{"formula": "Al2Ga3As3P2", "sg": "No. 8", "case": "shear strain of +1.5% between the [001] and [010] directions", "xc": "r2SCANh", "calculated smallest direct gap [eV]": 2.256}
{"formula": "Ca-Y-Lu-Ni compound Ca3YLu2Ni6", "sg": "No. 65", "xc": "LDA", "calculated energy gap [eV]": 0.00}
{"formula": "Ni-Ru compound NiRu", "sg": "No. 221", "case": "lattice fixed to that of NiMn", "xc": "r2SCAN+SOC", "density of states within about 0.2 eV of the Fermi energy [states/eV per atom]": 1.133, "maximum site-projected spin moment [Bohr magnetons]": 0.005}
{"formula": "Mo2LaB2N", "sg": "No. 139", "xc": "PET-OMAD-S (machine-learned potential)", "remark": "doubtful: the cell is unstable against strain in DFT", "elastic constant C11 [GPa]": 236.9, "elastic constant C12 [GPa]": 249.4, "elastic constant C13 [GPa]": 57.05, "elastic constant C33 [GPa]": 457.8, "elastic constant C44 [GPa]": 67.81}